Q: What does rev-vdW-DF2 give for SiH₂Cl₂/N(CH₃)₂-covered tetragonal WSi₂(112) (Si-terminated, 4.0 N(CH₃)₂/nm²) (surface cell area 1.24 nm²)?
A: The Cl-Si bond length of the adsorbed species is 2.06 Å and the Si-H bond length of the adsorbed species is 1.48 Å.